DFT results

W4Mo3 intermetallic (C2/m, monoclinic) by PET-OMAD-S (machine-learned potential) → G_VRH 107.9 GPa, E_Hill 286.9 GPa, isotropic Poisson ratio (VRH) 0.330, longitudinal wave velocity of the polycrystalline aggregate 5.216 km/s, isotropic aggregate VS 2.629 km/s, Debye temperature derived from elastic moduli 351.6 K